Computed values

orthorhombic SrCu$_2$O$_3$ (No. 65) was studied in r2SCAN+U+rVV10, with HSE06's ε∞, where its highest optical phonon frequency for q → 0 including the nonanalytic term equals 701 cm⁻¹ and its total hyperbolic bandwidth equals 337 cm⁻¹.

Within r2SCAN, with HSE06's ε∞, Gd2O3 (Pnma) is found to have a highest optical phonon frequency for q → 0 including the nonanalytic term of 589 cm⁻¹.

Within r2SCAN+U, with HSE06's ε∞, monoclinic Ti$_3$O$_5$ (No. 9) is found to have a highest optical phonon frequency for q → 0 including the nonanalytic term of 810 cm⁻¹ and a largest principal refractive index of 2.61.

monoclinic Na$_2$CuZrO$_4$ (No. 12) was studied in r2SCAN+U, with HSE06's ε∞, where its highest optical phonon frequency for q → 0 including the nonanalytic term equals 644 cm⁻¹ and its birefringence Δn at zero frequency equals 1.85.

Within r2SCAN, with HSE06's ε∞, trigonal Ba$_3$Sc$_2$IrO$_9$ (No. 164) is found to have a highest optical phonon frequency for q → 0 including the nonanalytic term of 777 cm⁻¹ and a largest principal refractive index of 2.27.

Within r2SCAN, with HSE06's ε∞, orthorhombic Gd$_2$W$_3$O$_{12}$ (No. 60) is found to have a highest optical phonon frequency for q → 0 including the nonanalytic term of 1013 cm⁻¹.

monoclinic Fe$_4$B$_6$O$_{13}$ (No. 8) was studied in r2SCAN+U, with HSE06's ε∞, where its highest optical phonon frequency for q → 0 including the nonanalytic term equals 1485 cm⁻¹ and its width of the range with a negative dielectric constant within the 770–1250 cm⁻¹ window equals 0 cm⁻¹.

monoclinic MnTiSiO$_5$ (No. 15) was studied in r2SCAN+U, with HSE06's ε∞, where its highest optical phonon frequency for q → 0 including the nonanalytic term equals 1030 cm⁻¹.